a-SiO2 (4.1 OH/nm²), C atom (bonded to H, 2 C and Mg; one of 6 alike) of intact adsorbed MgCp2, 0.69 nm⁻² coverage | HSE06 ΔSCF on r²SCAN+rVV10 geometries (remark: not checked against measurements; one small patch, and a learned potential made the glass; the surface is metastable, as it has a lower form; partly dissociated, with a bond stretched by over 18%) | C 1s binding energy shift relative to C bonded to H, 2 C and Mg in gas-phase MgCp2 -0.79 eV